DFT results

compound, space group, theory, remark, result
SnSrO3, "Imma, No. 74", DFT-r2SCAN, -, electron density-of-states effective mass 0.34 m_e; N_C (300 K) 4.9e+18 cm⁻³; splitting between the lowest and second-lowest conduction bands 3.79 eV; effective mass of holes 1.8 m_e; density-of-states mass m_d* for holes 4.8 m_e; N_v at 300 K 2.6e+20 cm⁻³
Au4Ca3Ge4, "Immm, No. 71", DFT-r2SCAN, -, Ge–Ge nearest-neighbor distance 2.43 Å; minimum gold–germanium bond distance d_min 2.50 Å; minimum calcium–gold bond distance d_min 3.21 Å; minimum calcium–germanium bond distance d_min 3.25 Å
Au2BaGe, "I-4m2, No. 119", DFT-r2SCAN, -, orbital-resolved DOS at E_F for Ba 5d (eV⁻¹ per Ba atom) 0.45; orbital-resolved DOS at E_F for Au 5d (eV⁻¹ per Au atom) 0.084; orbital-resolved DOS at E_F for Ge 4s (eV⁻¹ per Ge atom) 0.011; orbital-resolved DOS at E_F for Ge 4p (eV⁻¹ per Ge atom) 0.58
Cs3ZnCl5, I4/mcm, r2SCAN+rVV10, -, Cs 5p orbital occupancy per atom 6.0; occupied Cs 5p band center relative to the valence band maximum -6.20 eV; Zn 3d orbital occupancy per atom 10; occupied Zn 3d band center relative to the valence band maximum -5.12 eV; Cl 3p orbital occupancy per atom 5.7; occupied Cl 3p band center relative to the valence band maximum -1.23 eV
Ga3ZnY, "C2, No. 5", DFT-r2SCAN, -, spectral position of the reflectivity minimum 560 nm; dip reflectivity R_dip 59 %
BiSnTi4N2, "P-6m2, No. 187", DFT-r2SCAN, -, main component V_zz of the EFG tensor at N -0.42 ×10²¹ V/m²; electric field gradient asymmetry η at the nitrogen nucleus 0.00; magnitude of e²qQ/h at the N site 0.208 MHz; frequency of the uppermost N NQR line 0.156 MHz
Tm2CaS4, "Pnma, No. 62", DFT-r2SCAN, 4f levels left out, dE_g/dP -47.2 meV/GPa; theoretical ∂E_g/∂(ln V) 3.34 eV; theoretical derivative of the smallest direct gap with respect to ln V 3.34 eV; modulus of hydrostatic compression 70.7 GPa
PdLaSr, "Cmcm, No. 63", r2SCAN+rVV10, -, La 5d orbital occupancy per atom 2.2; occupied La 5d band centre relative to E_F -1.94 eV; La 4f orbital occupancy per atom 0.2; occupied La 4f band centre relative to E_F -2.28 eV; Pd 4d orbital occupancy per atom 9.3; occupied Pd 4d band centre relative to E_F -3.46 eV
CoRuAl2, Fm-3m, DFT-r2SCAN, -, average atomic basin volume of cobalt from Bader analysis 15.6 Å3; average atomic basin volume of ruthenium from Bader analysis 23.9 Å3; average atomic basin volume of aluminum from Bader analysis 5.0 Å3
Y3Sb2Se, "Immm, No. 71", r2SCAN+rVV10, -, absorption cross section per unit volume of a small sphere in water from 400 to 700 nm 11 μm²/μm³; absorption cross section per unit volume of a small sphere in water from 700 to 1350 nm 13 μm²/μm³
C15H11ClN2O3, "P-1, No. 2", r2SCAN+rVV10, -, main component V_zz of the EFG tensor at Cl 34.9 ×10²¹ V/m²; electric field gradient asymmetry η at the chlorine nucleus 0.10; magnitude of e²qQ/h at the Cl site 68.9 MHz; frequency of the uppermost Cl NQR line 34.5 MHz
Ag3SbTe4, "Pmn2_1, No. 31", r2SCAN+rVV10, -, C44 10.1 GPa; C55 9.3 GPa; C66 9.1 GPa
Pd4FeV, "P4/mmm, No. 123", DFT-r2SCAN, "metallic, and in good metals electrons carry most of the heat", Pugh's ductility index (B/G) 2.63; longitudinal sound velocity 5.04 km/s; sound velocity v_T (shear mode) 2.53 km/s; Debye sound velocity v_D 2.84 km/s; Debye temperature (Θ_D) 347 K; theoretical minimum κ_L 0.95 W/(m·K)
CrIn2CdCl6, "I4/m, No. 87", r2SCAN+U+rVV10 shifted to the HSE06 gap, -, ordinary index n_o at 589 nm (E ⊥ c) 2.05; n_c(589 nm) 2.13
AlPd24Y8, "Pm-3m, No. 221", DFT-r2SCAN, -, "optical dielectric constant (real part, 633 nm) 9.5; ε_2 at 633 nm 29"
Nb3Te2Se4, "P3m1, No. 156", r2SCAN+rVV10, -, Nb 4d orbital occupancy per atom 4.1; occupied Nb 4d band centre relative to E_F -2.68 eV; Te 5s orbital occupancy per atom 1.8; occupied Te 5s band centre relative to E_F -11.00 eV; Te 5p orbital occupancy per atom 4.1; occupied Te 5p band centre relative to E_F -2.67 eV
Ba2Zn5Al3, P-4m2, DFT-r2SCAN, -, shear modulus 24.6 GPa; Young's modulus (Y) 63.6 GPa; Poisson ratio (ν) 0.29; ρ 5.05 g/cm³; modulus of hydrostatic compression 50.6 GPa; universal anisotropy 1.1
GaPtNiMn, "F-43m, No. 216", DFT-r2SCAN, elastically unstable, C11 91.7 GPa; C12 217 GPa; C44 89.6 GPa
Ga4Pt3RhCa2, "P-4m2, No. 115", DFT-r2SCAN, -, D(E_F) 0.36 per eV per atom
hungchaoite (MgB4O5(OH)4·7H2O), -, r2SCAN+rVV10, -, average atomic basin volume of magnesium from Bader analysis 4.7 Å3; average atomic basin volume of hydrogen from Bader analysis 1.7 Å3; average atomic basin volume of boron from Bader analysis 1.4 Å3; average atomic basin volume of oxygen from Bader analysis 16.8 Å3
VSnS3, "Pnma, No. 62", r2SCAN+rVV10, -, "plasma frequency 1.60 eV; RMS Fermi velocity 2.22 ×10⁵ m/s; resistivity–mean free path product (ρλ) 48.3 ×10⁻¹⁶ Ω m²; ħω_p,min 1.28 eV; highest plasma frequency ω_p in any direction 2.09 eV; ρλ along the most favorable axis 30.9 ×10⁻¹⁶ Ω m²"
RhMn, "Cmmm, No. 65", DFT-r2SCAN, -, average QTAIM charge of Mn 0.72 e; average QTAIM charge of Rh -0.72 e
K4Ce3BiSe8, R-3m, r2SCAN+rVV10, -, magnetization M 0.06 Bohr magnetons per atom
Ga4Zn, "P4/mmm, No. 123", DFT-r2SCAN, -, volume 18.5 Å^3/atom